Simulation summary

Within PBE, PbSn [Pm-3m, no. 221] is found to have a formation energy of 0.07 eV/atom.
MgSnV2O8 [Amm2, no. 38] was studied in LDA, where its formation energy equals -2.19 eV/atom.
Within r2SCAN, ScAl2B5P8 [Cm, no. 8] is found to have a formation energy of -0.27 eV/atom.
Within r2SCAN, Li2Mn3VO8 [R-3m, no. 166] (remark: doubtful: it includes the strain energy of another functional's geometry) is found to have a formation energy of -2.25 eV/atom.
Within RPBE, Cd4SSeTe2 [Pm] is found to have a formation energy of -0.54 eV/atom.
Within PBE+U, CsLi3Gd2Te5 [Cmcm, no. 63] is found to have a formation energy of -1.46 eV/atom.
AlPSe4 [I222, no. 23] was studied in r2SCAN+D3(BJ), where its formation energy equals -0.46 eV/atom.
Within LDA, YSc4GaN6 [Cm, no. 8] (remark: doubtful: it includes the strain energy of another functional's geometry) is found to have a formation energy of -1.86 eV/atom.
Within rSCAN, Fe6CoPtNi2 [P4mm] (remark: doubtful: it includes the strain energy of another functional's geometry) is found to have a formation energy of -0.10 eV/atom.
ordered Si0.5Ge0.5 [Cm, no. 8] was studied in PBE, where its formation energy equals 0.02 eV/atom.
Within PBE, Pb6S5Se [C2/m] (remark: doubtful: it includes the strain energy of another functional's geometry) is found to have a formation energy of -0.62 eV/atom.
As4SSe3I4 [Pm, no. 6] was studied in PBE+D3(BJ), where its formation energy equals -0.33 eV/atom.
Within PET-OMAD-S+D3(BJ) (machine-learned potential), ordered Ge0.2Si0.8C [R3m, no. 160] is found to have a formation energy of -0.17 eV/atom.
Within PBEsol, Sn2Re2SeTe7 [P3m1, no. 156] (remark: doubtful: it includes the strain energy of another functional's geometry) is found to have a formation energy of 0.18 eV/atom.
Within AM05, AlMoN2 [P63/mmc, no. 194] is found to have a formation energy of -0.76 eV/atom.
Ga4HfGeSi2O14 [Cm, no. 8] was studied in MACE-MPA-0 (machine-learned potential), where its formation energy equals -2.40 eV/atom.
zinc blende Si0.5Sn0.5 was studied in PBEsol, where its formation energy equals 0.14 eV/atom.
Mg14ZnAl [Amm2, no. 38] was studied in WC (remark: doubtful: it includes the strain energy of another functional's geometry), where its formation energy equals 0.01 eV/atom.
RbCaI3 [Pnma] was studied in PET-OMAD-S (machine-learned potential), where its formation energy equals -1.73 eV/atom.
Sc3LaB [Pm-3m, no. 221] was studied in MACE-MPA-0 (machine-learned potential), where its formation energy equals -0.03 eV/atom.
WMoSSe3 [P3m1, no. 156] was studied in r2SCAN (remark: doubtful: it includes the strain energy of another functional's geometry), where its formation energy equals -0.72 eV/atom.
Mg14ZnIn [Amm2] was studied in WC (remark: doubtful: it includes the strain energy of another functional's geometry), where its formation energy equals -0.02 eV/atom.
Within LDA, Sc2InGaY2N6 [C2] (remark: doubtful: it includes the strain energy of another functional's geometry) is found to have a formation energy of -1.50 eV/atom.
Within RPBE, HfSnSi2O8 [P2, no. 3] (remark: doubtful: it includes the strain energy of another functional's geometry) is found to have a formation energy of -2.24 eV/atom.
Within r2SCAN+SOC, SnGe3SSe2Te [Pmm2] (remark: doubtful: it includes the strain energy of another functional's geometry) is found to have a formation energy of -0.15 eV/atom.
Within PBE, Li2TaSbO6 [R3, no. 146] is found to have a formation energy of -2.16 eV/atom.
In2GaAl3As6 [P3m1] was studied in PET-OMat-S (machine-learned potential), where its formation energy equals -0.34 eV/atom.
SrBi2TiO6 [P4/mmm, no. 123] was studied in PBEsol, where its formation energy equals -1.14 eV/atom.
Within PBE+D3(BJ), BiSbSe3 [R3m, no. 160] is found to have a formation energy of -0.33 eV/atom.
La2ScV [Pmm2, no. 25] was studied in PBE+rVV10L (remark: doubtful: it includes the strain energy of another functional's geometry), where its formation energy equals 0.49 eV/atom.
FeIr3Ni3Ge [P4mm] was studied in PBEsol (remark: not the ground state), where its formation energy equals -0.10 eV/atom.
HfGeSi2O8 [P2, no. 3] was studied in PBE, where its formation energy equals -2.46 eV/atom.